{"compound": "YSc2RhAl3Si2", "space_group": "Amm2", "system": "neutral Si vacancy, 36-atom cell", "method": "WC", "average DOS within approximately ±0.4 eV of the Fermi level [states/eV per atom]": 0.397}
{"compound": "trigonal Ge4Si5C3", "space_group": "P3m1", "method": "GGA-PBEsol", "average DOS within approximately ±0.4 eV of the Fermi level [states/eV per atom]": 0.227}
{"compound": "tetragonal Ag12InAl3", "space_group": "P4/mmm", "system": "neutral interstitial aluminum, 32-atom cell", "method": "GGA-PBEsol", "average DOS within approximately ±0.4 eV of the Fermi level [states/eV per atom]": 0.286}
{"compound": "triclinic Cu5Si2S7", "space_group": "P1", "system": "zinc replacing silicon, 1 in 4", "method": "r²SCAN", "average DOS within approximately ±0.4 eV of the Fermi level [states/eV per atom]": 0.498}
{"compound": "cubic Co3PdN", "space_group": "Pm-3m", "system": "neutral nitrogen vacancy, 40-atom cell", "method": "r²SCAN", "average DOS within approximately ±0.4 eV of the Fermi level [states/eV per atom]": 0.646, "electron spin polarization in an energy window around EF [%]": -76.38, "net spin magnetisation per cell [μ_B]": 46.05, "maximum local spin moment [μ_B]": 2.061}
{"compound": "cubic TaCo2Al", "space_group": "Fm-3m", "system": "zirconium replacing tantalum, 1 in 8", "method": "HSE06", "average DOS within approximately ±0.4 eV of the Fermi level [states/eV per atom]": 0.272, "electron spin polarization in an energy window around EF [%]": 27.03, "net spin magnetisation per cell [μ_B]": 15.21, "maximum local spin moment [μ_B]": 1.358}
{"compound": "WGe2", "space_group": "I4/mmm", "system": "Si substituting for Ge, 1 in 18", "method": "r2SCAN+SOC", "average DOS within approximately ±0.4 eV of the Fermi level [states/eV per atom]": 0.220}
{"compound": "tetragonal AlNi6Cu", "space_group": "P4/mmm", "method": "HISS", "average DOS within approximately ±0.4 eV of the Fermi level [states/eV per atom]": 0.210, "electron spin polarization in an energy window around EF [%]": -14.49, "maximum local spin moment [μ_B]": 0.853}
{"compound": "tetragonal Mg2Sc2Ir4B", "space_group": "I4/mmm", "system": "aluminum replacing magnesium, 1 in 8", "method": "GAM", "average DOS within approximately ±0.4 eV of the Fermi level [states/eV per atom]": 0.308}
{"compound": "tetragonal triiron tetraoxide", "space_group": "I4_1/amd", "system": "lead replacing iron (6-fold site), 1 in 12", "method": "HSE06", "remark": "doubtful: the cell isn't fully relaxed", "average DOS within approximately ±0.4 eV of the Fermi level [states/eV per atom]": 0.057, "electron spin polarization in an energy window around EF [%]": -92.23, "net spin magnetisation per cell [μ_B]": 50, "maximum local spin moment [μ_B]": 4.210}
{"compound": "orthorhombic TaWS4", "space_group": "Pmmn", "method": "r2SCAN+D3(BJ)-ATM", "average DOS within approximately ±0.4 eV of the Fermi level [states/eV per atom]": 0.394}
{"compound": "tetragonal YZnIn6", "space_group": "P4/mmm", "system": "lead replacing indium (site 1 of 2), 1 in 24", "method": "r2SCAN+SOC", "average DOS within approximately ±0.4 eV of the Fermi level [states/eV per atom]": 0.458}
{"compound": "tetragonal ScFeC2", "space_group": "P4/nmm", "system": "molybdenum replacing iron, 1 in 8", "method": "GAM", "average DOS within approximately ±0.4 eV of the Fermi level [states/eV per atom]": 0.522, "electron spin polarization in an energy window around EF [%]": -32.38, "net spin magnetisation per cell [μ_B]": 8.676, "maximum local spin moment [μ_B]": 1.807}
{"compound": "Sc3RuGa2Al3", "space_group": "P31m", "system": "neutral H interstitial, 27-atom cell", "method": "HISS", "average DOS within approximately ±0.4 eV of the Fermi level [states/eV per atom]": 0.317}
{"compound": "CaCu3AuAl8", "space_group": "C2/m", "method": "LDA", "average DOS within approximately ±0.4 eV of the Fermi level [states/eV per atom]": 0.239}
{"compound": "tetragonal MgLa2Ni4Ge3", "space_group": "P-4m2", "method": "r2SCAN+SOC", "average DOS within approximately ±0.4 eV of the Fermi level [states/eV per atom]": 0.693}
{"compound": "SnGeSe3", "space_group": "P-31m", "system": "Bi substituting for Sn, 1 in 6", "method": "LDA", "remark": "doubtful: the cells may differ in a second way, such as a distortion that only some of them made, so their differences needn't come from the stated change", "average DOS within approximately ±0.4 eV of the Fermi level [states/eV per atom]": 0.302}
{"compound": "orthorhombic Sc6IrAg5", "space_group": "Immm", "system": "neutral silver vacancy (site 2 of 3), 24-atom cell", "method": "r2SCAN+SOC", "average DOS within approximately ±0.4 eV of the Fermi level [states/eV per atom]": 0.761}
{"compound": "orthorhombic Ca5MgGa2", "space_group": "Fmmm", "system": "neutral magnesium vacancy, 32-atom cell", "method": "MS-B86bl", "average DOS within approximately ±0.4 eV of the Fermi level [states/eV per atom]": 0.846}
{"compound": "trigonal TiVInC", "space_group": "P-3m1", "system": "neutral titanium vacancy, 32-atom cell", "method": "r²SCAN", "average DOS within approximately ±0.4 eV of the Fermi level [states/eV per atom]": 0.614}
{"compound": "tetragonal V2CoGa", "space_group": "P4/mmm", "method": "SOGGA11", "average DOS within approximately ±0.4 eV of the Fermi level [states/eV per atom]": 1.229}
{"compound": "cubic YScPd2", "space_group": "Fm-3m", "system": "neutral scandium vacancy, 32-atom cell", "method": "LDA", "average DOS within approximately ±0.4 eV of the Fermi level [states/eV per atom]": 0.622}
{"compound": "Nb2CuSn", "space_group": "P4/mmm", "system": "neutral Cu vacancy, 32-atom cell", "method": "HISS", "average DOS within approximately ±0.4 eV of the Fermi level [states/eV per atom]": 0.354}
{"compound": "tetragonal Ti2Ni2Cu2InAl", "space_group": "P-4m2", "system": "neutral copper-on-titanium antisite (14-fold site), 32-atom cell", "method": "GGA-PBEsol", "average DOS within approximately ±0.4 eV of the Fermi level [states/eV per atom]": 0.524}
{"compound": "cubic RhAg7", "space_group": "Fm-3m", "method": "LDA", "average DOS within approximately ±0.4 eV of the Fermi level [states/eV per atom]": 0.468}
{"compound": "trigonal TaMoSiC3", "space_group": "P3m1", "method": "r2SCAN+SOC", "average DOS within approximately ±0.4 eV of the Fermi level [states/eV per atom]": 0.449}
{"compound": "cubic MgScPtAu", "space_group": "F-43m", "system": "silver replacing gold, 1 in 16", "method": "r2SCAN+D3(BJ)-ATM", "average DOS within approximately ±0.4 eV of the Fermi level [states/eV per atom]": 0.470}
{"compound": "W3P", "space_group": "I-42m", "system": "Se substituting for P, 12.5% Se", "method": "r²SCAN", "average DOS within approximately ±0.4 eV of the Fermi level [states/eV per atom]": 0.587}
{"compound": "tetragonal ZrFe4P2", "space_group": "P4_2/mnm", "system": "oxygen replacing phosphorus, 1 in 8", "method": "r²SCAN", "average DOS within approximately ±0.4 eV of the Fermi level [states/eV per atom]": 0.725, "electron spin polarization in an energy window around EF [%]": -23.55, "net spin magnetisation per cell [μ_B]": 30.61, "maximum local spin moment [μ_B]": 2.257}
{"compound": "trigonal La3RhPt2In3", "space_group": "P31m", "method": "HSE06", "average DOS within approximately ±0.4 eV of the Fermi level [states/eV per atom]": 0.590}
{"compound": "tetragonal Ir2RhGa4", "space_group": "I4/mmm", "system": "silver replacing rhodium, 1 in 4", "method": "GGA-PBEsol", "average DOS within approximately ±0.4 eV of the Fermi level [states/eV per atom]": 0.439}
{"compound": "V5Mo3", "space_group": "P4/mmm", "system": "W substituting for Mo (site 2 of 2), 1 in 12", "method": "vdW-DF3-opt1", "average DOS within approximately ±0.4 eV of the Fermi level [states/eV per atom]": 1.107}